Calculated properties

With DFT-r2SCAN, we obtain for Fe4Pd7Pt (P-1, #2) a plasma frequency of 4.82 eV, a rms Fermi velocity of 4.34 ×10⁵ m/s, a resistivity times mean free path of 12.7 ×10⁻¹⁶ Ω m², a lowest plasma frequency of 4.28 eV, a highest plasma frequency of 5.16 eV and a resistivity times mean free path along best axis of 10.8 ×10⁻¹⁶ Ω m².